Calculated properties

When initially clean InP(110) after adsorption of 10.9 Br atoms per nm² (1.47 nm² cell) is calculated with r2SCAN+rVV10 (remark: a rebuilt layer, which a real surface needn't reach; from a provisional projection), the mean Br-In ICOHP (added Br bonded to 1 In) is -5.36 eV and the mean Br-In bond order ICOBI (added Br bonded to 1 In) is 0.89.
We ran rev-vdW-DF2 on the dissociation of adsorbed SiF3I into adsorbed SiF3 and adsorbed I on the Si-terminated (021) surface of ZrSi2 (c < a < b setting) (remark: not checked against measurements) and found that its reaction energy (each species adsorbed separately) is -1.77 eV.
We ran LAK on r2SCAN geometries on an In atom (with a share of the trapped electrons; neighbours O at 2.08, 2.10, 2.14 and 2.25 Å; nearest metal In at 2.84 Å; 4.87 Å from the defect) at interstitial H (charge -1; as a hydroxyl; nearest metals In at 2.5 Å, In at 2.5 Å, Zn at 2.5 Å, In at 2.6 Å and In at 2.7 Å) in amorphous oxide with a metal composition of In:Ga:Zn = 5:1:3 (remark: such values missed their lab check, which had only other elements; a learned potential made the glass; it may ionize in a larger cell; metals trap two of the electrons, and in HSE06 such forms are almost never as stable as charge +1; includes a lasting rearrangement of the glass) and found that its quadrupole coupling C_Q of ¹¹⁵In is -96 MHz and its field-gradient asymmetry η is 0.71.
When the Si_Al-Mg_Al complex in theta-Al2O3 (C2/m) (in its lowest form at each charge) is calculated with HSEsol (remark: the supercell may bias an open shell's anisotropy; not checked against measurements), the slope of the formation energy with tensile biaxial strain in the (001) plane (charge +1, Fermi level at the valence band top) is -99 meV/% and the slope of the formation energy with tensile strain under uniaxial stress along [100] (charge +1, Fermi level at the valence band top) is -32 meV/%.
When an added C atom (bonded to 5 Ti at 2.04 to 2.16 Å; in the electrode's outer plane) at C on N's site (in the electrode's outer plane) in a stack of TiN(001)/monoclinic HfO2(010)/TiN(001) capacitor is calculated with DFT (r2SCAN) (remark: one small model of the interface; the stack has a lower, rebuilt form), the Bader charge of C (ground state) is -1.79 e.
When the reaction AlMe3 → AlMe2* + Me* (dissociative adsorption) on bare anatase TiO2(101) (1.16 nm² cell) is calculated with r2SCAN+rVV10 (remark: charges from the smooth valence density), the total Bader charge of the atoms that came from the gas (at the transition state) is 0.42 e and the total Bader charge of the atoms that came from the gas (with the products adsorbed) is 0.53 e.
We ran rev-vdW-DF2//r2SCAN+rVV10 on the reaction SiH2CH3* → SiH(CH3)* + H* (decomposition of an adsorbed fragment; the group's H moves to a surface Ge atom that is two bonds from its site, and its Si atom bonds to a surface Ge atom that is two bonds from its site) at the two atoms of one dimer (Ge-SiH2CH3 and Ge-H) on otherwise uncovered germanium (001) surface with 2×1 periodicity (2.56 nm² cell) (remark: r2SCAN+rVV10 missed its lab check on barriers; may be too high, as neighbouring dimers tilt alike at a saddle) and found that its activation barrier is 0.92 eV and its reverse barrier is 0.70 eV.
When the reactant complex of the gas-phase protolysis Co(acac)2 + CH3OH → Co(CH3O)(acac) + Hacac (quartet; Hacac: acetylacetone (enol), acac: acetylacetonate) is calculated with ωB97X-D3(BJ), the Co-O distance (bond that the reaction breaks) is 1.99 Å, the Co-O Mayer bond order (bond that the reaction breaks) is 0.88, the H-O distance (bond that the reaction breaks) is 0.97 Å, the H-O Mayer bond order (bond that the reaction breaks) is 0.94, the Co-O distance (bond that the reaction forms) is 2.42 Å and the Co-O Mayer bond order (bond that the reaction forms) is 0.17.
We ran RPBE on rescaled PBEsol geometries on a substrate-free layer, 1.19 nm thick, parallel to the (0001) plane of Co (P63/mmc) (6 atomic layers, with 9.6 O atoms/nm² adsorbed in an ordered layer on the top face) (remark: this method missed its lab check on elements' work functions) and found that its work function (mean of the top and bottom faces) is 5.31 eV.
When initially bare rutile GeO2(110), after replacing 2.8 O per nm² by 2 Br each (1.07 nm² cell) is calculated with r2SCAN+rVV10 (remark: from a provisional projection; sensitive to the slab's thickness), the mean ICOHP of the intact back bonds to O before the modification (surface Ge bonded to 1 Br of the added atoms) is -5.55 eV and the mean ICOHP of the intact back bonds to O after the modification (surface Ge bonded to 1 Br of the added atoms) is -5.53 eV.
We ran DFT (r2SCAN) on the Y_La-Hf_La complex in A-type La2O3 (in its lowest form at each charge) (remark: not checked against measurements) and found that its relaxation volume (charge -1, Fermi level at the valence band top) is -3.3 Å³, its relaxation volume (charge -1, Fermi level at the conduction band bottom) is -3.6 Å³, its slope of the formation energy with tensile biaxial strain in the (001) plane (charge -1, Fermi level at the valence band top) is 103 meV/%, its slope of the formation energy with tensile strain under uniaxial stress along [100] (charge -1, Fermi level at the valence band top, minimum over orientations) is -24 meV/% and its slope of the formation energy with tensile strain under uniaxial stress along [100] (charge -1, Fermi level at the valence band top, maximum over orientations) is 43 meV/%.
We ran hybrid DFT (HSE06) on the Cr_B defect in c-BN (net spin 2 μB at charge +1 and 3 μB at charge 0) (remark: such energies were too low in their lab check) and found that its vertical emission energy if radiative (electron capture at charge +1) is 2.36 eV, its vertical photoionization energy (electron release from charge 0) is 3.65 eV, its vertical emission energy if radiative (hole capture at charge 0) is 2.14 eV and its vertical photoionization energy (hole release from charge +1) is 3.43 eV.
We ran PBEsol on HSE06 geometries on the Ta_Hf-Mg_Hf complex in o-HfO2 (Pca21) (charge -2, spin 1/2, about C1 symmetry, nucleus: Hf with 7 O at 2.04 to 2.23 Å, 3.45 Å from the atom with the most spin) (remark: hardly checked against measurements for such a metal; the electron may be partly the host's own; the isotropic part lacks core polarization) and found that its isotropic ¹⁷⁷Hf hyperfine coupling a is 26.0 MHz and its axial ¹⁷⁷Hf hyperfine coupling b (A∥ = a + 2b) is -0.52 MHz.
We ran r2SCAN molecular dynamics on one impact of a neutral 25 eV Ne atom on bare Si(100), with buckled dimers (p(2×2)) (incident along the normal, on a line that passes 1.79 Å from Si at the top and 0.84 Å from Si 1.4 Å below the top, slab at 0 K, depths below the host's highest atom, negative above it) (remark: one trajectory, not a mean) and found that its distance from the projectile to its nearest atom (at 0.8 fs) is 3.30 Å, its distance from the projectile to its nearest atom (at 5.1 fs) is 2.77 Å, its distance from the projectile to its nearest atom (at 9.3 fs) is 2.32 Å, its distance from the projectile to its nearest atom (at 13.6 fs) is 2.01 Å, its distance from the projectile to its nearest atom (at 18.1 fs) is 1.84 Å and its distance from the projectile to its nearest atom (at 22.9 fs) is 1.44 Å.
When an O atom (bonded to 3 Ga at 1.89 to 1.92 Å) in amorphous Ga-Zn oxide (Ga:Zn = 2:1) (defect-free, quenched sample 3) is calculated with LAK on r2SCAN geometries (remark: such values missed their lab check; a learned potential made the glass), the quadrupole coupling C_Q of ¹⁷O is 5.64 MHz.
We ran r2SCAN+rVV10 on a silicon dangling bond back-bonded to three nitrogen atoms near the interface of Si3N4 on polar GaN faces (1.0 Å into the amorphous Si3N4 from interface 2, the N face, (000-1), of GaN against Si3N4, total charge 0, reaction: Si• + HF → Si-F + H) (remark: one path at one site in one model; the released atom ends up bonded, not free; the top is that of the reactants' approach, before the bond breaks; not checked against measurements) and found that its energy of the transition state relative to the neutral dangling bond alone and HF in the gas is -0.24 eV.
We ran DFT (r2SCAN) on an extra Fe atom in fluorosilicate glass (SiOF) with 7% F (Fermi level at mid-gap) (remark: not checked against measurements; the glass is a bond-switching model) and found that its most stable charge state is 1 e.
We ran HSE06 ΔSCF on r2SCAN+rVV10 geometries on an N atom (bonded to 2 C and Hf) of intact adsorbed Hf(NMe2)4 on hydroxylated MgO(111), with 13.1 bridging OH per nm² (coverage 1.09 per nm²) (remark: its lab check passed, but had no case like this) and found that its core-level N 1s binding energy (from the vacuum level of the adsorbate-free surface, calibrated to one measured line) is 400.43 eV.
We ran rev-vdW-DF2 on H2 on Cp-precovered Ir(111) (2.5 Cp/nm²) (1.61 nm² cell) and found that its net Bader charge on the adsorbate is -0.02 e, its work function change on adsorption is 0.00 eV and its highest harmonic wavenumber of the adsorbate is 4188 cm-1.
When the gas-phase abstraction Ir(EtCp)(CO)2 + NH2 → Ir(cyclo[C(CH2CH2)CHCHCHCH])(CO)2 + NH3 is calculated with ωB97M-V//ωB97X-D3(BJ) (remark: this method missed its lab check on activation energies), the activation enthalpy at 298 K (from separated reactants, doublet path) is 28.9 kJ/mol.
We ran ωB97M-V//ωB97X-D3(BJ) on the Nb(CH2)(CH3)2Cl2 + H2 abstraction channel of the gas-phase H + Nb(CH3)3Cl2 reaction (remark: this method missed its lab check on transition metals' reaction enthalpies; a species has a lower, rearranged form) and found that its reaction enthalpy at 298 K is -26.0 kJ/mol, its Gibbs energy of reaction at 100 °C and 1 bar is -37.2 kJ/mol, its Gibbs energy of reaction at 200 °C and 1 bar is -40.7 kJ/mol, its Gibbs energy of reaction at 300 °C and 1 bar is -44.3 kJ/mol and its Gibbs energy of reaction at 400 °C and 1 bar is -48.0 kJ/mol.
When a vanadium-for-Ga substitution in cubic GaSb (net spin 2 μB at charge 0 and 3 μB at charge -1) is calculated with DD-r2SCAN + one-dimensional multiphonon theory with HSE06 coupling (remark: other routes probably dominate; such values missed their lab check badly, and real capture can be far faster), the direct multiphonon capture cross-section at 300 K (hole capture at charge -1) is 3.3e-20 cm².
We ran ωB97X-D3(BJ) on the gas-phase ligand exchange SiH(CH3)3 + SiCl(CH3)3 → SiHCl(CH3)2 + Si(CH3)4 and found that its Si-C distance (reacting bond in the first reactant) is 1.87 Å, its Si-C Mayer bond order (reacting bond in the first reactant) is 1.11, its Hirshfeld charge on the Si in the first reactant is 0.36 e, its Si-Cl distance (reacting bond in the second reactant) is 2.08 Å, its Si-Cl Mayer bond order (reacting bond in the second reactant) is 1.09 and its Hirshfeld charge on the Si in the second reactant is 0.39 e.
When an O atom (bonded to 3 In at 2.05 to 2.18 Å) in amorphous oxide with a metal composition of In:Ga:Zn = 3:1:1 (defect-free, quenched sample 8) is calculated with LAK on r2SCAN geometries (remark: such values missed their lab check; a learned potential made the glass), the quadrupole coupling C_Q of ¹⁷O is 4.70 MHz.
When the aqueous cleavage of the Si-O bond of Si(CH2CH2CF3)(CH3)2-OSiH3 (a cluster model of a silylated oxide or low-k film) by HF (3 further explicit waters, etchant at 1 mol/L, associative path) is calculated with ωB97M-V/C-PCM//B3LYP-D4 (remark: this method missed its lab check; the change with temperature is unreliable), the log10 of the Eyring rate per bond in s⁻¹ (80 °C, 1 mol/L of etchant) is -6.7.
We ran TASK on r2SCAN geometries on anatase TiO2 (I41/amd) doped with Ge on 1.56% of the Ti sites (4.6×10²⁰ cm⁻³) (periodic array of neutral dopants, at the undoped r2SCAN lattice, no spin-orbit coupling) (remark: the same calculation in HSE06 missed its lab check) and found that its calculated change in the band gap on doping (between the host-like band edges) is 0.020 eV.
We ran binary-encounter-Bethe (BEB) theory on Hartree-Fock orbitals with an ωB97M-V threshold on gaseous Si(nBu)Cl2 (name: butyldichlorosilicon) (remark: this method missed its lab check) and found that its peak total electron-impact ionization cross section is 19.4 Å².
When a bilayer of GaSe-type GaInSe2 (Se-Ga-In-Se from the bottom) on ZrSe2 with its upper layer shifted 1/6 of the cell's long diagonal from AbC CaaC stacking (sites lettered from the bottom, anions in capitals, strained to a common lattice, AbC AbbA is at 1/3) is calculated with r2SCAN+rVV10 (remark: not checked against measurements), the energy relative to AbC AbbA stacking is 52.91 meV per unit cell, the interlayer spacing between the facing atomic planes is 3.530 Å and the electrostatic potential step (vacuum above minus below) is -181.5 mV.
We ran DFT (r2SCAN) on Pd on the Cu sublattice at the Σ5 (310)[001] symmetric tilt GB of θ-phase CuAl2 (one solute atom per 0.91 nm²) (remark: not checked against measurements) and found that its Rice-Wang change in the work of separation per solute atom (negative if embrittling) (solute left where the cleavage finds it) is 0.15 eV, its change in the work of separation per area (solute left where the cleavage finds it) is 0.03 J/m² and its free-surface segregation energy from a substitutional site in bulk CuAl2 (negative if bound) (solute left where the cleavage finds it) is 0.09 eV.
We ran hybrid DFT (HSE06) on the H_i-Zn_Ga complex in monoclinic Ga2O3 (charge +1, spin 1/2, on the Ga site with 4 O at a mean 1.84 Å, about C1 symmetry, nucleus: H with 1 O at 1.02 Å, part of the defect, 3.27 Å from the atom with the most spin) and found that its isotropic ¹H hyperfine coupling a is 0.00 MHz, its axial ¹H hyperfine coupling b (A∥ = a + 2b) is 1.74 MHz and its net spin on the atom (in its Voronoi cell) is 0.000 electrons.
When the Tc_Zr defect in m-O2Zr (charge +1, spin 1, about C1 symmetry, nucleus: Zr with 7 O at 2.04 to 2.28 Å, 3.43 Å from the atom with the most spin) is calculated with r2SCAN on HSE06 geometries (remark: hardly checked against measurements for such a metal; the isotropic part lacks core polarization; in a test radical the isotropic part was over 25% off the all-electron value), the axial ⁹¹Zr hyperfine coupling b (A∥ = a + 2b) is -0.77 MHz.
When GaN(10-10) with 6.1 × 10¹⁴ HF cm⁻² adsorbed, terminated by one F on each top Ga and one H on each top N (0.99 nm² cell) is calculated with r2SCAN+rVV10 (remark: a rebuilt layer, which a real surface needn't reach; from a provisional projection), the mean ICOHP of the intact back bonds to N before the modification (surface Ga bonded to 1 F of the added atoms) is -5.58 eV and the mean ICOHP of the intact back bonds to N after the modification (surface Ga bonded to 1 F of the added atoms) is -4.85 eV.